Simulation summary

LAK on r2SCAN geometries run on In-Zn-O in the amorphous phase (In:Zn at. ratio 1:2), O atom (bonded to 2 In and 2 Zn; 3.84 Å from the defect) at interstitial H (charge -1; as a hydroxyl; nearest metals Zn at 2.3 Å, Zn at 2.4 Å, In at 2.8 Å, Zn at 3.0 Å and In at 3.0 Å) (remark: such values missed their lab check; a learned potential made the glass; it may ionize in a larger cell; metals trap two of the electrons, and in HSE06 such forms are almost never as stable as charge +1; the sign means little, as η is near 1) finished: ¹⁷O quadrupolar coupling constant C_Q = 2.01 MHz
PBEsol run on isolated Fe adatom on Ir(100) (remark: the same calculation in r2SCAN+rVV10 missed its lab check on metal adatoms) finished: adatom binding energy relative to the free atom (negative = bound) = -5.842 eV
B3LYP-D4/C-PCM run on the fourth intermediate in the aqueous cleavage of the Si-N bond of SiF3-NHSiH3 (a cluster model of silicon nitride) by HF2⁻, 6 further explicit waters, etchant at 1 mol/L, associative path; at this point: adduct finished: Si–N distance to the leaving group = 1.966 Å, Si–O bond distance (new bond) = 1.770 Å, entering group–reaction centre–leaving group bond angle = 90 degrees
LAK on r2SCAN geometries run on In-Ga-O in the amorphous phase (In:Ga at. ratio 2:1), O atom (bonded to 1 In and 2 Ga; to 2 In and 2 Ga without the defect; 2.98 Å from the defect) at interstitial H (charge -1; as a hydroxyl; nearest metals In at 2.8 Å, In at 2.9 Å, Ga at 2.9 Å, In at 3.0 Å and In at 3.1 Å) (remark: such values missed their lab check; a learned potential made the glass; metals trap two of the electrons, and in HSE06 such forms are almost never as stable as charge +1; includes a lasting rearrangement of the glass; the sign means little, as η is near 1) finished: ¹⁷O quadrupolar coupling constant C_Q = -3.94 MHz
LC-ωPBE-D3(BJ)/SMD//B3LYP-D4 run on aqueous cleavage of the Ge-O bond in Ge(GeH₃)₃-OGeH₃ (cluster model of germanium's native oxide) by HF₂⁻, associative pathway, 3 additional explicit waters, etchant concentration 1 mol/L (remark: this method missed its lab check; the change with temperature is unreliable) finished: log10 of the per-bond transition state theory rate in s⁻¹ at 80 °C in 1 M etchant = 2.0
RPBE run on Ni, vanadium–vacancy pair moving on the Ni sublattice, path: the lowest for long-range travel (remark: this method missed its lab check) finished: migration barrier at a hydrostatic volumetric strain of -1.5% = 1.045 eV, migration barrier at a hydrostatic volumetric strain of +1.5% = 0.979 eV, diffusion barrier with -2% equibiaxial strain applied in the (111) plane (most favourable orientation) = 1.058 eV, diffusion barrier with +2% equibiaxial strain applied in the (111) plane (most favourable orientation) = 0.949 eV, diffusion barrier for the most favourable orientation under uniaxial [100] loading, strain -1% = 0.977 eV, diffusion barrier for the most favourable orientation under uniaxial [100] loading, strain +1% = 0.940 eV
TASK on r2SCAN geometries run on F-43m phase of BP with O-for-P substitution at 3.12% of the P positions (doping level 1.3×10²¹ cm⁻³), neutral dopant in a 3m configuration, repeated periodically, cell clamped at the dopant-free r2SCAN lattice, SO coupling ignored (remark: not checked against measurements) finished: percentage contribution of oxygen to the conduction band minimum (CBM) = 1.4 %, Ec(minority spin) − Ec(majority spin) = -0.099 eV
PBEsol ΔSCF on r2SCAN+rVV10 geometries run on α-cristobalite SiO₂(101) with 4.9 Q³ silanols/nm², O atom (in C7H9O3Ru; bonded to 2 O) of the adsorbed product of the step O-Ru(EtCp)* + O3 → O-Ru(EtCpO3)* (earlier: Ru(EtCp)(dmpd) binds at O-H and loses dmpd as Hdmpd; dmpd = 2,4-dimethylpentadienyl), θ = 0.61 nm⁻² (remark: its lab check passed, but had no case like this; the product may have lower forms; less sure, as electrons probably drifted into a level that the hole pulls down) finished: O 1s BE (vs. E_vac of the adsorbate-free surface, one-point calibration to experiment) = 540.18 eV, ΔBE(O 1s) vs. the substrate peak = 2.24 eV
r2SCAN run on Ru [P6₃/mmc], decohesion at a (0001) layer of silver atoms substituting for ruthenium, 3.95 Ag atoms/nm² (1 per 4 primitive surface cells), charge-neutral supercell, cleaved between atomic layers 2.13 Å apart finished: unrelaxed separation energy at an opening displacement of 0.25 Å = 0.419 J/m^2, unrelaxed separation energy at an opening displacement of 0.45 Å = 1.037 J/m^2, unrelaxed separation energy at an opening displacement of 0.53 Å = 1.303 J/m^2, unrelaxed separation energy at an opening displacement of 0.65 Å = 1.699 J/m^2, unrelaxed separation energy at an opening displacement of 0.9 Å = 2.470 J/m^2, unrelaxed separation energy at an opening displacement of 1.4 Å = 3.627 J/m^2
ωB97M-V//ωB97X-D3(BJ) run on gaseous SbMe2(tBu), name: (tert-butyl)dimethylantimony (remark: not checked against measurements) finished: IP_vert = 8.02 eV, adiabatic ionization energy = 7.55 eV
r2SCAN run on Al1 Ni1 [Pm3̄m], vacancy-mediated Cd diffusion, substitutional on the Al site, paired with an Al vacancy, chemical potentials limited by the elemental phases or spontaneous vacancy formation, competing compounds neglected (remark: this method missed its lab check; an upper bound; diffusion in real samples may be far faster) finished: activation energy of diffusion with equilibrium vacancies, Ni-rich = 2.90 eV, activation energy of diffusion with equilibrium vacancies, Al-rich = 3.96 eV
r2SCAN on HSE06 geometries run on hexagonal BN, C_B-Si_B associate, at the measured lattice, charge +1, spin 1/2, about C1 symmetry, nucleus: N with 3 B at 1.45 Å, 3.0 Å from the atom with the most spin finished: e²Qq/h (¹⁴N) = -0.02 MHz, atomic spin population (Voronoi partitioning) = 0.092 electrons
r2SCAN ΔSCF on HSE06 geometries run on HfO₂/SiO₂ dielectric stack on the (001) surface of Si₀.₅Ge₀.₅ constrained in plane to the Si lattice constant, Ge atom (bonded to 3 Si at 2.37 to 2.40 Å and 1 Ge at 2.40 Å; 6.1 Å from the defect's centre; 7.4 Å into the Si0.5Ge0.5 from the Si0.5Ge0.5/SiO2 interface at the channel's upper face) at interstitial H (charge -1; 7.2 Å into the Si0.5Ge0.5 from the Si0.5Ge0.5/SiO2 interface at the channel's upper face) in a stack (remark: atoms' shifts narrowly missed their lab check; one small model of the interface; the alloy is an ordered stand-in) finished: XPS binding-energy shift of Ge 2p from the same atom's defect-free value = -0.18 eV
RPBE on rescaled r2SCAN geometries run on Ni1 Si1 [Pnma], unsupported 1.28-nm-thick nanosheet with (100) faces, made, conduction along [001] at 300 K, slab of 20 atomic layers cleaved to leave Si 0.87 Å above the underlying Ni plane on each face, ordered array of 5.4 F adatoms per nm² on the upper face (remark: not checked against measurements) finished: G_ball/W = 5.21 G₀/nm, area-normalized ballistic conductance = 0.311 ×10¹⁵ S/m², ballistic conductance per unit area relative to bulk = 0.635, σ/σ_bulk in the constant relaxation time approximation with τ = τ_bulk = 0.276, G_bal/G_bal,clean along the same crystal direction = 0.850
r2SCAN on r2SCAN+rVV10 geometries run on a-SiCN:H with 21 at.% H (modeled as Si₄₆N₃₂C₂₆H₂₈), reaction Si-H + H2 → Si-H + H2 of one molecule with one Si-H bond, attack at Si bearing 1 H and 3 N, leaving H attached to 1 Si, one 1.46 Å bond chosen as representative (remark: barely checked against measurements; the glass is a bond-switching model; other bonds change too; this glass's gap and easiest reactions may be those of defects; probably about 0.2 eV too low, to judge by coupled cluster on molecules) finished: reaction barrier measured from the free molecule and the empty glass = 2.55 eV, activation energy relative to the molecule's lowest-energy state next to the bond = 2.35 eV
harmonic transition-state theory on r2SCAN+rVV10//rev-vdW-DF2 run on Si₂H₆* → SiH₃SiH₂* + H* on Rh(211) at an hfac precoverage of 1.7 nm⁻², 1.78 nm² cell, hfac: hexafluoroacetylacetonate (remark: the same calculation in rev-vdW-DF2 missed its lab check on clean surfaces' barriers; the layer has a lower arrangement that the search missed; the search may have missed a lower arrangement of the layer; the saddle is mainly another motion than the bond's breaking; the slab's lower magnetic state isn't used) finished: log10 of the reactive uptake coefficient at 300 °C, excluding site blocking by the layer = -1.3